Simulation summary

1. tetragonal MoCo2Ni intermetallic in I-4m2, No. 119, (100) surface, 7.1 Å thick film: r²SCAN surface energy 2.83 J/m2
2. orthorhombic IrCuAl2 intermetallic in Cmme, No. 67, neutral antisite aluminum on the copper sublattice, 32-atom supercell: r²SCAN mean outward shift of the defect site's first shell of neighbours 0.020 Å, largest shift of a host atom 0.129 Å
3. orthorhombic Si3CGe2 in C222_1, No. 20, boron-for-carbon substitution, 1 of 4 replaced: HSE06 computed widest gap near the Fermi level 0.551 eV, computed gap between filled and empty levels 0.000 eV
4. monoclinic lanthanum iron aluminum carbide (La2Fe2Al2C) in C2/m, No. 12, (010) surface, 6.3 Å thick film: r2SCAN+rVV10 surface energy 1.87 J/m2
5. tetragonal Hf4Ir3Cu intermetallic in I4/mmm, No. 139: MACE-MPA-0 (machine-learned potential) shear modulus (Hill average) 41.14 GPa, Young's modulus (Hill average) 113.7 GPa, elastic constant C11 236.7 GPa, elastic constant C12 99.89 GPa, elastic constant C13 147.0 GPa, elastic constant C33 184.4 GPa
6. monoclinic Sc3Zn9Al2 intermetallic in C2/m, No. 12, niobium-for-scandium substitution (12-fold site), 1 of 6 replaced: PET-MAD-S 1.6 (machine-learned potential) substitution energy 1.53 eV
7. r-Al2Ti, manganese-for-aluminum substitution (next to 8 Al and 4 Ti), 1 of 16 replaced: PBEsol density of states within about 0.4 eV of the Fermi level 0.543 states/eV per atom, spin polarisation near the Fermi level -3.15 %, net spin moment of the cell 2.06 μB, largest spin moment on one atom 2.293 μB
8. orthorhombic Cd3STe2 (100) in Imm2, No. 44, 11.1 Å thick film: HSE06 surface energy 0.25 J/m2
9. trigonal ordered HfSe1.75Te0.25 in P3m1, No. 156, arsenic-for-selenium substitution (site 6 of 7), 1 of 21 replaced: rev-vdW-DF2 (remark: doubtful: it includes the strain energy of another functional's geometry) substitution energy 2.00 eV
10. Nb11W in Immm, neutral Nb vacancy (site 5 of 5), 36-atom cell, Nb-rich: GAM (remark: doubtful: it includes the strain energy of another functional's geometry) formation energy 4.62 eV
11. MnPd2In in Fm-3m, Mg substituting for Mn, 1 in 8: PBEsol+DMFT largest lasting moment of a d shell in the paramagnet 4.037 μB, largest instantaneous moment of a d shell 4.114 μB
12. Sr2Bi2O5 in P21/m, Ge substituting for Bi (site 2 of 2), 1 in 8: PBEsol substitution energy -0.46 eV
13. tetragonal PtNi2CuAl4 intermetallic in P4mm, No. 99, cadmium-for-aluminum substitution (next to 6 Al and 8 Ni), 1 of 16 replaced: PBEsol density of states within about 0.4 eV of the Fermi level 0.358 states/eV per atom
14. rhombohedral ordered Sn0.6Si0.1Ge0.3 in R3m, No. 160: PET-OMAD-S (machine-learned potential) formation energy 0.06 eV/atom
15. cubic Ti2WAl intermetallic in Fm-3m, No. 225, (110) surface, 8.9 Å thick film: HSE12 density of states within about 0.2 eV of the Fermi level 0.518 states/eV per atom
16. rhombohedral SrCa2Zn9 intermetallic in R-3m, No. 166: LDA formation energy -0.27 eV/atom
17. monoclinic zirconium cobalt silicide (Zr2Co3Si4) in P2_1/c, No. 14, niobium-for-zirconium substitution, 1 of 8 replaced: r²SCAN density of states within about 0.4 eV of the Fermi level 0.496 states/eV per atom
18. monoclinic ordered MoSi0.5Ge1.5 in Cm, No. 8, neutral molybdenum vacancy (next to 8 Ge and 2 Si), 36-atom supercell: r²SCAN mean outward shift of the defect site's first shell of neighbours -0.030 Å, largest shift of a host atom 0.075 Å
19. trigonal Al2GaN2P in P3m1, No. 156, neutral interstitial phosphorus, 24-atom supercell: LDA density of states within about 0.4 eV of the Fermi level 0.088 states/eV per atom
20. monoclinic strontium copper manganese selenide (SrCuMnSe3) in P2_1/m, No. 11, neutral selenium vacancy (next to 3 Mn), 24-atom supercell: EV93 density of states within about 0.4 eV of the Fermi level 0.355 states/eV per atom, spin polarisation near the Fermi level 78.85 %, net spin moment of the cell 18.04 μB, largest spin moment on one atom 4.135 μB
21. orthorhombic BaO6Cl2 in Fdd2, No. 43, selenium-for-chlorine substitution, 1 of 8 replaced: PBEsol net spin moment of the cell 1 μB, largest spin moment on one atom 0.209 μB
22. tetragonal Sr2Pt4GaAl3 intermetallic in P-4m2, No. 115: r²SCAN density of states within about 0.4 eV of the Fermi level 0.441 states/eV per atom
23. orthorhombic TeSe (001) in P2_12_12_1, No. 19, 5.6 Å thick film: PET-OMAD-S (machine-learned potential) surface energy 0.17 J/m2
24. trigonal strontium magnesium fluoride (SrMg2F6) in P-31m, No. 162, (11-20) surface, 7.9 Å thick film: r²SCAN (remark: doubtful: it includes the strain energy of another functional's geometry) surface energy 0.79 J/m2